Computed values

Ge in place of one Ti atom 1.1 Å below the Si/Ti-terminated Ti5Si3(0001) surface was studied in r2SCAN+rVV10 on rescaled rev-vdW-DF2 geometries (remark: the same calculation in rev-vdW-DF2 missed its lab check on pure metals; the slab may have a lower magnetic state), where its substitution energy of Ge for Ti relative to bulk Ge and bulk Ti equals 2.20 eV and its solute segregation energy (zero at the corresponding site 3.8 Å deep, negative where this site is more stable) equals -0.04 eV.
substitutional Sn at the Ni site 4.3 Å below the Al-terminated NiAl(100) surface was studied in r2SCAN+rVV10 on rescaled rev-vdW-DF2 geometries (remark: the same calculation in rev-vdW-DF2 missed its lab check on pure metals; the clean slab may be magnetic), where its substitutional formation energy of Sn on the Ni site relative to α-Sn and ferromagnetic bulk Ni equals 3.77 eV.
Sn_Si in NiSi(010) (Ni/Si-terminated, site depth 5.0 Å) (lattice constants ordered b < a < c) was studied in r2SCAN+rVV10 on rescaled rev-vdW-DF2 geometries (remark: the same calculation in rev-vdW-DF2 missed its lab check on pure metals), where its E_sub (Sn replacing Si, solid α-Sn and solid Si references) equals 1.41 eV.
Within BEEF-vdW on rescaled rev-vdW-DF2 geometries, the Co/Si-terminated CoSi2(110) slab with Sc substituted for one of its top-layer Si atoms (remark: the same calculation in rev-vdW-DF2 missed its lab check on pure metals) is found to have a substitution energy of Sc for Si relative to bulk Sc and bulk Si of -0.67 eV and a solute segregation energy (zero at the corresponding site 3.8 Å deep, negative where this site is more stable) of -0.90 eV.